r2SCAN+rVV10 gives Ge,Ce-codoped polar orthorhombic Hf0.5Zr0.5O2 (Pca2₁) with 3.12% Ge and 3.12% Ce on the cation sites (stress-free, single Hf15Zr15GeCeO64 special quasirandom structure, collective polarization reversal through the nonpolar tetragonal intermediate) (remark: not checked against measurements) a ferroelectric switching barrier of 33.6 meV per formula unit, an energy of the switched state relative to the initial state, with the dopant sites unchanged of -5.1 meV per formula unit and a spontaneous polarization P_s (half the switched charge along c) of 48.4 μC/cm2. DFT-LDA predicts that GaN (wurtzite), Zn content 16.7% and Si content 16.7% of cation sites ((0001) film, ε_xx = ε_yy = -2%, single SQS cell (Ga32Zn8Si8N48), lowest unconstrained switching pathway found, 48 f.u. switched) (remark: not checked against measurements) has a ferroelectric switching barrier of 121.7 meV per formula unit. r2SCAN+rVV10 gives Er-doped polar orthorhombic ZrO2 (Pca2₁) with Er on 6.25% of cation sites and charge-compensating vacancies on 1.56% of O sites ((111)-oriented film at -2% epitaxial strain, biaxial, one Zr30Er2O63 special quasirandom structure, uniform switching through the t-phase) (remark: not checked against measurements) a ferroelectric switching barrier of 27.4 meV per formula unit, an energy of the switched state relative to the initial state, with the dopant sites unchanged of 13.5 meV per formula unit, a spontaneous polarization P_s (half the switched charge along c) of 50.9 μC/cm2 and a spontaneous polarization along the film normal of 30.3 μC/cm2. r2SCAN meta-GGA gives wurtzite AlN with Fe on 8.33% of the cation sites (stress-free, one quasi-random Al44Fe4N48 cell, uniform polarization reversal through the layered hexagonal structure) (remark: not checked against measurements; an electronic state is unsure) a ferroelectric switching barrier of 224.0 meV per formula unit, an energy of the switched state relative to the initial state, with the dopant sites unchanged of 0.0 meV per formula unit and a spontaneous polarization P_s (half the switched charge along c) of 133.9 μC/cm2. r2SCAN meta-GGA gives polar orthorhombic ZrO2 with Sn substituting for 6.25% of the cations (biaxially strained (+2%) (111) film, single Zr30Sn2O64 SQS, coherent polarization reversal by exchange of the polar and nonpolar spacer layers) (remark: not checked against measurements; another path to the same state is lower) a ferroelectric switching barrier of 34.8 meV per formula unit. DFT (PBEsol) predicts that wurtzite Al0.67Sc0.33N with Zn on 4.17% of the cation sites and Hf on 4.17% of the cation sites (stress-free, one quasi-random Al28Sc16Hf2Zn2N48 cell, uniform polarization reversal through the layered hexagonal structure) (remark: not checked against measurements) has a ferroelectric switching barrier of 34.7 meV per formula unit, an energy of the switched state relative to the initial state, with the dopant sites unchanged of 7.1 meV per formula unit and a spontaneous polarization P_s (half the switched charge along c) of 102.1 μC/cm2. r2SCAN+rVV10 predicts that Sr-doped polar orthorhombic ZrO2 (Pca2₁) with Sr on 6.25% of cation sites and charge-compensating vacancies on 3.12% of O sites ((001) film, ε_xx = ε_yy = +2%, single SQS cell (Zr30Sr2O62), lowest unconstrained switching pathway found, 32 f.u. switched) (remark: not checked against measurements) has a ferroelectric switching barrier of 31.7 meV per formula unit. r2SCAN+rVV10 predicts that polar orthorhombic (Pca21) ZrO2 with Ca on 3.12% of the cation sites, compensating vacancies on 1.56% of the O sites and uncompensated vacancies on 3.12% of the O sites (stress-free, one quasi-random Zr31CaO61 cell, uniform polarization reversal with oxygen crossing the cation planes, through Pbcm) (remark: not checked against measurements) has a ferroelectric switching barrier of 124.2 meV per formula unit, an energy of the switched state relative to the initial state, with the dopant sites unchanged of 12.3 meV per formula unit and a spontaneous polarization P_s (half the switched charge along c) of 65.3 μC/cm2. HSE06 on r2SCAN+rVV10 geometries gives Be-doped polar orthorhombic Hf0.5Zr0.5O2 (Pca2₁) with Be on 3.12% of cation sites and charge-compensating vacancies on 1.56% of O sites ((001)-oriented film at 0% epitaxial strain, biaxial, one Zr16Hf15BeO63 special quasirandom structure, uniform switching through the t-phase) (remark: not checked against measurements; the tetragonal structure is distorted) a ferroelectric switching barrier of 41.3 meV per formula unit. DFT (PBEsol) gives AlN (wurtzite), Sr content 12.5% and Sn content 12.5% of cation sites (stress-free, single Al36Sr6Sn6N48 special quasirandom structure, collective polarization reversal through the hexagonal-BN-like intermediate) (remark: not checked against measurements) a ferroelectric switching barrier of 236.5 meV per formula unit, an energy of the switched state relative to the initial state, with the dopant sites unchanged of -13.7 meV per formula unit and a spontaneous polarization P_s (half the switched charge along c) of 121.5 μC/cm2. r2SCAN meta-GGA gives GaN (wurtzite), Zn content 6.25% and W content 2.08% of cation sites (fully relaxed, one Ga44Zn3WN48 SQS, lowest unconstrained polarization switching pathway found for 48 f.u.) (remark: not checked against measurements) a ferroelectric switching barrier of 103.9 meV per formula unit. DFT (PBEsol) predicts that wurtzite-type ZnO with calcium substituted on 25% of the cation sites ((0001) film, ε_xx = ε_yy = -2%, single SQS cell (Zn36Ca12O48), lowest unconstrained switching pathway found, 48 f.u. switched) (remark: not checked against measurements) has a ferroelectric switching barrier of 44.5 meV per formula unit. HSE06 on r2SCAN+rVV10 geometries predicts that orthorhombic Pca2₁ Hf0.5Zr0.5O2 ((011)-oriented film at -3% epitaxial strain, biaxial, one Hf16Zr16O64 special quasirandom structure, uniform switching through the t-phase) (remark: not checked against measurements) has a ferroelectric switching barrier of 45.9 meV per formula unit. DFT (PBEsol) predicts that polar orthorhombic (Pca21) HfO2 with Y on 9.38% of the cation sites and V on 9.38% of the cation sites (stress-free, one quasi-random Hf26Y3V3O64 cell, uniform polarization reversal through the tetragonal structure) (remark: not checked against measurements) has a ferroelectric switching barrier of 42.9 meV per formula unit, an energy of the switched state relative to the initial state, with the dopant sites unchanged of 7.4 meV per formula unit and a spontaneous polarization P_s (half the switched charge along c) of 41.7 μC/cm2. r2SCAN+rVV10 gives Nd-doped polar orthorhombic ZrO2 (Pca2₁) with Nd on 6.25% of cation sites and charge-compensating vacancies on 1.56% of O sites ((001)-oriented film at 0% epitaxial strain, biaxial, one Zr30Nd2O63 special quasirandom structure, uniform switching through the t-phase) (remark: not checked against measurements) a ferroelectric switching barrier of 39.4 meV per formula unit, an energy of the switched state relative to the initial state, with the dopant sites unchanged of 29.7 meV per formula unit and a spontaneous polarization P_s (half the switched charge along c) of 46.6 μC/cm2. HSE06 on r2SCAN+rVV10 geometries gives AlN (wurtzite), Sr content 8.33% and Ti content 8.33% of cation sites (stress-free, single Al40Sr4Ti4N48 special quasirandom structure, collective polarization reversal through the hexagonal-BN-like intermediate) (remark: not checked against measurements) a ferroelectric switching barrier of 259.5 meV per formula unit. HSE06 on r2SCAN+rVV10 geometries gives wz-ZnO alloyed with Se at an anion fraction of 8.33% (Zn48O44Se4 cell relaxed to zero stress, P reversal in 48 f.u., lowest-energy path obtained with no constraints imposed) (remark: not checked against measurements) a ferroelectric switching barrier of 56.2 meV per formula unit. DFT-LDA gives polar orthorhombic (Pca21) HfO2 with La on 6.25% of the cation sites and compensating vacancies on 1.56% of the O sites ((001) film at +2% biaxial strain, one quasi-random Hf30La2O63 cell, lowest unconstrained path found for polarization reversal in 32 formula units) (remark: not checked against measurements) a ferroelectric switching barrier of 32.9 meV per formula unit. HSE06 on r2SCAN+rVV10 geometries predicts that ZnS in the B4 (wurtzite) structure (stress-free, lowest unconstrained path found for polarization reversal in 48 formula units) (remark: not checked against measurements) has a ferroelectric switching barrier of 73.7 meV per formula unit. r2SCAN meta-GGA predicts that orthorhombic Pca2₁ ZrO2 (film orientation (101), -2% biaxial strain, lowest unconstrained path located for switching 32 formula units) (remark: not checked against measurements) has a ferroelectric switching barrier of 45.7 meV per formula unit. r2SCAN+rVV10 gives AlN (wurtzite), Be content 4.17% and Ti content 4.17% of cation sites (stress-free, single Al44Be2Ti2N48 special quasirandom structure, collective polarization reversal through the hexagonal-BN-like intermediate) (remark: not checked against measurements) a ferroelectric switching barrier of 196.0 meV per formula unit, an energy of the switched state relative to the initial state, with the dopant sites unchanged of -0.1 meV per formula unit and a spontaneous polarization P_s (half the switched charge along c) of 134.1 μC/cm2. HSE06 on r2SCAN+rVV10 geometries gives AlN (wurtzite), Zn content 8.33% and Ti content 8.33% of cation sites ((0001) film, ε_xx = ε_yy = +2%, single SQS cell (Al40Zn4Ti4N48), lowest unconstrained switching pathway found, 48 f.u. switched) (remark: not checked against measurements) a ferroelectric switching barrier of 70.1 meV per formula unit. DFT (PBEsol) predicts that Mg-doped polar orthorhombic Hf0.25Zr0.75O2 (Pca2₁) with Mg on 3.12% of cation sites and charge-compensating vacancies on 1.56% of O sites (fully relaxed, one Zr24Hf7MgO63 SQS, lowest unconstrained polarization switching pathway found for 32 f.u.) (remark: not checked against measurements; its saddle is one of uniform reversal) has a ferroelectric switching barrier of 33.2 meV per formula unit. DFT (PBEsol) predicts that polar orthorhombic HfO2 with Ti substituting for 12.5% of the cations ((111) film, ε_xx = ε_yy = 0%, single SQS cell (Hf28Ti4O64), lowest unconstrained switching pathway found, 32 f.u. switched) (remark: not checked against measurements; the saddle is unconfirmed) has a ferroelectric switching barrier of 46.0 meV per formula unit.